* AlH3(N(CH3)3) adsorbed on Mo(110) precovered with 3.6 N(CH3)2 per nm², 1.12 nm² cell: rev-vdW-DF2 (remark: the layer rearranges into a higher form than its reference, and a lower one may exist; it may split as it lands) shortest interfacial Al–Mo bond, adsorbate Al to surface Mo 2.56 angstrom, shortest interfacial H–Mo bond, adsorbate H to surface Mo 1.84 angstrom, Al–N bond length in the adsorbate 2.05 angstrom, length of the longest C-N bond within the adsorbed species 1.49 angstrom, length of the longest Al-H bond within the adsorbed species 1.79 angstrom
* monoclinic hafnium oxide (P2$_{1}$/c), Os atom occupying a Hf lattice site, charge +3, spin 1/2, about C1 symmetry, nucleus: O with 1 Os at 1.84 Å and 2 Hf at 2.31 Å, 1.84 Å from the atom with the most spin: r²SCAN on HSE06 geometries (remark: in a test radical the isotropic part was over 25% off the all-electron value) isotropic hyperfine parameter a for ¹⁷O -11.0 MHz, ¹⁷O anisotropic hfi parameter (A∥ − a)/2 -16.7 MHz
* near-interface Si dangling bond (three N neighbours) with an extra S, SiO$_{2}$ on Si$_{3}$N$_{4}$, a-Si$_{3}$N$_{4}$ side of interface 1, d = 6.8 Å: hybrid DFT (HSE06) (remark: one site in one model; a nearby site is lower; a lower state of another sort isn't counted; the site was built around H, so may be tight; a lower structure may be missing; the passivant also bonds to other atoms; its rebonding leaves an atom further out short of a bond; not checked against measurements) energy required to remove the S atom to a free neutral atom at fixed defect charge 0 3.15 eV
* O vacancy with added F near the interface of amorphous Al$_{2}$O$_{3}$ on SnO(001), 2.7 Å from interface 1 on the SnO side: TASK (remark: one site in one model; one charge is only metastable; its depth differs with its charge; the same calculation in HSE06 missed its lab check) trap energy E$_{T}$ − E$_{V}$ for the +1/0 transition, with respect to the SnO valence band 0.70 eV, trap energy E$_{T}$ − E$_{V}$ for the +1/-1 transition, with respect to the SnO valence band 0.66 eV, trap energy E$_{T}$ − E$_{V}$ for the 0/-1 transition, with respect to the SnO valence band 0.61 eV
* hydroxylated α-cristobalite SiO$_{2}$(101) (single silanols, 4.9 OH/nm²), band of the bend of OH bonded to Si and Zr (one mode per cell) at the reacting site after the step O-SiMe3* + ZrCl4 → O-ZrCl3* + SiMe3Cl (earlier: SiMe3(NMe2) binds at O-H and loses NMe2 as HNMe2), A$_{cell}$ = 1.6 nm²: DFT (PBEsol) (remark: such values missed their lab check in r2SCAN+rVV10; the product may have lower forms) band position (harmonic approximation) 1134 cm⁻¹
* β-gallium oxide, Ca atom occupying a Ga lattice site next to a Fe atom occupying a Ga lattice site, charge +1, spin 3/2, on the Ga site with 6 O at a mean 2.00 Å and the Ga site with 6 O at a mean 2.00 Å, about C1 symmetry, nucleus: O with 1 Fe at 1.91 Å and 3 Ga at 1.91 to 2.25 Å, 1.91 Å from the atom with the most spin: hybrid DFT (HSE06) (remark: the ground state is unsure) ¹⁷O HFC principal value A$_{ii}$ (lowest in magnitude) -6.84 MHz, principal component of A(¹⁷O) with the second-largest magnitude -8.25 MHz, oxygen-17 hyperfine interaction tensor eigenvalue farthest from zero 9.67 MHz, core-polarisation term of the isotropic ¹⁷O HFCC -4.23 MHz
* non-crystalline In-Zn oxide of metal composition In:Zn = 1:2, O atom (bonded to 2 In and 2 Zn; to 2 In and 1 Zn without the defect; 3.38 Å from the defect) at interstitial H (charge -1; as a hydroxyl; nearest metals Zn at 2.5 Å, Zn at 2.6 Å, Zn at 2.7 Å, Zn at 2.8 Å and Zn at 2.9 Å): DFT (r2SCAN) (remark: such values missed their lab check; a learned potential made the glass; it may ionize in a larger cell; metals trap two of the electrons, and in HSE06 such forms are almost never as stable as charge +1; includes a lasting rearrangement of the glass) NQCC C_Q for ¹⁷O 1.94 MHz, asymmetry η$_{Q}$ of the quadrupole coupling tensor 0.31
* In$_{2}$O$_{3}$ in the amorphous state, O atom (bonded to 4 In at 2.12 to 2.28 Å) (the higher in coupling of 2 such), defect-free quenched configuration #7: LAK on r²SCAN geometries (remark: such values missed their lab check; a learned potential made the glass) NQCC C_Q for ¹⁷O 2.09 MHz
* surface reaction PH$_{3}$_ads → PH$_{2}$_ads + H_ads on single-crystal Cu(111): r²SCAN+rVV10//rev-vdW-DF2 (remark: not checked against measurements) reaction energy with each species adsorbed separately -0.36 eV
* a-InGaZnO (In:Ga:Zn = 2:3:1), Zn atom (bonded to 4 O; 3.27 Å from the defect) at an O vacancy (charge +2; the missing O was bonded to 2 In and 1 Ga; nearest metals In at 2.1 Å, In at 2.4 Å, Ga at 2.8 Å, Ga at 3.1 Å and Zn at 3.3 Å): DFT (r2SCAN) (remark: such values missed their lab check; a learned potential made the glass; includes a lasting rearrangement of the glass) nuclear quadrupole coupling constant C_Q of ⁶⁷Zn 22.5 MHz, asymmetry η$_{Q}$ of the quadrupole coupling tensor 0.35
* aqueous cleavage of the Si-Si bond of SiH(OSiH3)(SiH3)-SiH3 (a cluster model of silicon's native oxide) by water (helped by H3PO4), 3 additional explicit water molecules, 1 M etchant, associative mechanism: ωB97M-V/C-PCM//B3LYP-D4 (remark: this method missed its lab check; the change with temperature is unreliable) log10 of the Eyring rate constant per bond (s⁻¹) at 80 °C and 1 M etchant -8.7, log10 of the Eyring rate constant per bond (s⁻¹) at 160 °C and 1 M etchant -6.8
* zinc-blende GaP (F-43m), Te on P's site next to interstitial H, charge 0, atom: Ga with 1 H at 1.62 Å, 3 P at 2.34 Å and 1 Te at 3.03 Å, 1.6 Å from the defect: r²SCAN ΔSCF (remark: such values missed their lab check, which had only other elements; one k-point can split like atoms by about 0.3 eV) Ga 2p core-level shift (CLS) referenced to the ideal bulk crystal -0.46 eV, Ga 2p BE shift due to initial-state effects, relative to the perfect lattice -0.42 eV, final-state contribution to the Ga 2p core-level shift relative to the perfect crystal -0.04 eV
* 2H-molybdenum disulfide (P6$_{3}$/mmc), Nb atom occupying a Mo lattice site next to an interstitial H atom, 2H phase, at the experimental lattice parameters, q = 0: DFT (r2SCAN) partial charge q from Bader analysis of one S atom 3.9 Å away from the defect center, the higher in signed value of 2 types there -0.63 e, mean Bader charge on 2 S atoms at 4.0 Å from the defect centre -0.66 e, mean Bader charge on 2 Mo atoms at 4.3 Å from the defect centre 1.23 e
* titanium disilicide (TiSi$_{2}$) (Cmcm), P interstitial migration, in its stable configuration P displaces Si and occupies its site, along [001], where diffusion is fastest, P2 pressure of 1 bar, dilute limit assumed, compound formation neglected: PBEsol + harmonic transition-state theory on rescaled r²SCAN geometries and vibrations (remark: not checked against measurements; the lowest interstitial has a host atom off its site, which may take a high barrier to reach; in the undisturbed crystal it would dissolve less, bind to vacancies more strongly and perhaps move faster; one saddle of the network is mostly a move of host atoms, with an assumed prefactor; a lower path may have been missed; reaching this path from the most stable site may cost more) log10 permeability in atoms/(m·s) at 100 °C -37.1, log10 permeability in atoms/(m·s) at 400 °C -13.0, log10 permeability in atoms/(m·s) at 800 °C -1.7
* shorted metal-ferroelectric-metal structure of Pca2_1 Hf$_{0.5}$Zr$_{0.5}$O$_{2}$(001) with Mo(110) as top and bottom electrodes, 8 cation planes thick, ordered alloy, bcc Mo strained to fit the film, abrupt single-domain model, polarization counted from cubic fluorite, with Mo in place of all the outermost cations and 1 O added for each outermost cation at its top interface, polarized away from the top interface: PBEsol on r²SCAN+rVV10 geometries (remark: not checked against measurements; sensitive to spin; the film became distorted at an interface) shift in the top-electrode electron injection barrier, referenced to the stoichiometric interface 1.02 eV
* gaseous Cu(nacnac)(N2), name: (N,N'-dimethyl-2,4-pentanediiminato)(dinitrogen)copper: binary-encounter-Bethe (BEB) theory on Hartree-Fock orbitals with an ωB97M-V threshold (remark: not checked against measurements) peak electron-impact total ionization cross section (TICS) 26.1 Å², electron energy at the peak of the ionisation cross section 86 eV